DFT results

Within r2SCAN+rVV10, the Mo/o-Hf0.5Zr0.5O2/Mo stack in short circuit ((001)-oriented Pca2_1 film, (110)-oriented metal) (8 cation planes thick, ordered alloy, bcc Mo strained to fit the film, abrupt single-domain model, polarization counted from cubic fluorite, polarized from bottom to top, with one O moved from the film's outermost layer into the electrode at the bottom interface, one per 79 Å², neutral cell, planes counted from the interface that the polarization points away from) (remark: not checked against measurements) is found to have an electronic density of states D(EF) in cation layer 3 of 0.00034 per eV per cation.